DFT results

[DFT (r2SCAN)] OsAl in Pm-3m, dissolved Ta, rich limits set by the pure elements or spontaneous vacancies, ignoring other compounds (remark: this method missed its lab check; this route is in doubt): Q (V_Os mechanism, equilibrium, Os-rich, from the most stable site) = 6.05 eV, equilibrium activation energy for diffusion by the Os vacancy mechanism, relative to its most stable site (Al-rich limit) = 3.40 eV